Calculated properties

| Crystal | System | Functional | Remark | Result |
|---|---|---|---|---|
| amine-functionalized monoclinic HfO2(001) bearing 3.8 bridging NH2 and 3.8 bridging OH groups per square nanometer | surface N atom (bonded to 3 H and Hf; donating an H bond to O; 0.9 Å above the adsorbate-free surface's top heavy atom) beside reacted HCOOH (split into CHO2 (on Hf) and H (on N)), adsorbed at a surface density of 0.95 × 10¹⁴ per cm² | r2SCAN+rVV10 | the surface is metastable, as it has a lower form; other products may be lower | min. N-H bond distance 1.01 Å; longest N–H bond 1.02 Å; bond distance R(N–Hf) 2.41 Å; length of the hydrogen bond donated to oxygen, measured between H and the acceptor 2.25 Å |
| (10-10) face of beta-Si3N4 bearing 4.5 NH2 and 4.5 NH species per square nanometre | surface N atom (bonded to 2 H and Si, and to Si of the adsorbate; donating an H bond to N; level with the adsorbate-free surface's top heavy atom; one of 2 alike) beside intact adsorbed SiCl4, adsorbed at a surface density of 0.76 × 10¹⁴ per cm² | r2SCAN+rVV10 | - | min. N-H bond distance 1.02 Å; longest N–H bond 1.03 Å; bond distance R(N–Si) 1.80 Å; surface–adsorbate N–Si bond length 1.93 Å; length of the hydrogen bond donated to nitrogen, measured between H and the acceptor 2.04 Å |